* Y3InRh4O12 [Pmc2_1, no. 26]: r²SCAN volumetric mass density 7.23 g/cc, energy above the lowest-energy combination of other phases 18 meV/atom, atomization energy per atom 5.67 eV atom⁻¹
* LiCuSi [Pnma, no. 62]: r²SCAN formation enthalpy -0.16 eV atom⁻¹
* BeZnSi2P4 [I-4]: r²SCAN κ_L along a at 300 K (BTE, r2SCAN) 40.48 W/m-K, κ_L along b at 300 K (r2SCAN, phonon BTE) 40.48 W/m-K, κ_ph ∥ c (300 K, BTE, r2SCAN) 37.37 W/m-K, phonon MFP at 50% of cumulative κ_L at 300 K from the Boltzmann transport equation with r2SCAN 498.1 nm, isotropic average of the lattice thermal conductivity tensor at 300 K without isotopic disorder (phonon Boltzmann equation, r2SCAN meta-GGA) 42.22 W/m-K, Γ_4ph/Γ_total of heat-carrying phonons at 300 K (r2SCAN, BTE) 5.2 %
* TlInSe2 [Fd-3m, no. 227]: HSE theoretical smallest direct band-gap energy E_g,dir 1.01 eV; vs experiment: TlInSe2 (TlSe type, I4/mcm): smallest direct gap 1.36 eV (single crystal, forbidden direct transition fit, optical absorption)
* MnFe2B4 [Immm, no. 71]: r²SCAN atomic volume 7.9 Å³/atom
* SnNb3O8 [Pmmm, no. 47]: r²SCAN modulus of rigidity 99 GPa, tensile modulus 260 GPa
* Au3Hg [P63/mmc]: r²SCAN volumetric mass density 17.90 g/cc, energy above the lowest-energy combination of other phases 50 meV/atom, atomization energy per atom 2.62 eV atom⁻¹, DOS(E_F) 0.26 per eV per atom
* CrMoSe2S2 [P-6m2]: r2SCAN+rVV10 magnetic moment 0.00 Bohr magnetons per atom
* PbSn2S5 [Pnma, no. 62]: HSE theoretical smallest direct band-gap energy E_g,dir 1.45 eV, theoretical E_g^SOC 1.11 eV
* RbNaAl2Bi2Sb6 [Pmn21], temperature: 300: derived from AMSET without the carriers' screening of phonons (r2SCAN's bands fitted to HSE06's, with spin-orbit coupling), and from the phonons' Boltzmann equation (r2SCAN+rVV10) n-type zT_max at 600 K with κ_lat extrapolated from 300 K 1.75
* BeGeN2 [P41212]: r2SCAN's bands fitted to HSE06's (with spin-orbit coupling) input bandgap (HSE06+SOC) 4.93 eV
* CsSr2As [R-3m], (0001) surface: r2SCAN+rVV10 vacuum work function 1.75 eV
* Sn(O2)2 [I4_1/amd, no. 141]: r2SCAN+rVV10 formation enthalpy -0.32 eV atom⁻¹
* Zr4MoSi3 [I4/mcm]: GGA-PBEsol K_0 156 GPa
* Hf5CuGe3 [P6_3/mcm, no. 193]: a learned potential, on a structure that the potential relaxed and DFT didn't volume after relaxation with a machine-learning interatomic potential instead of DFT 17.92 Å³/atom, formation energy from a machine-learning potential on its own relaxed structure without DFT relaxation -0.631 eV atom⁻¹, MLIP energy above competing phases (MLIP-relaxed structure, no DFT relaxation) 59 meV/atom
* Ga2Al3P3Se3 [Pmc2_1, no. 26]: r2SCANh theoretical smallest direct band-gap energy E_g,dir 2.92 eV, theoretical E_g^SOC 2.67 eV, volumetric mass density 3.70 g/cc, energy above the lowest-energy combination of other phases 27 meV/atom